Cs2K3PuO6 (space group C2/m) by r2SCAN+U → μ_0M_s 0.047 T
Ca11Au4In9 (space group Cmmm) by DFT-r2SCAN → plasma frequency 3.52 eV, Fermi velocity vF (rms) 5.33 ×10⁵ m/s, electrical resistivity times electron MFP 24.1 ×10⁻¹⁶ Ω m², minimum unscreened plasma frequency 1.99 eV, maximum plasma energy ħω_p 5.17 eV, figure of merit ρλ along the optimal transport axis 12.7 ×10⁻¹⁶ Ω m²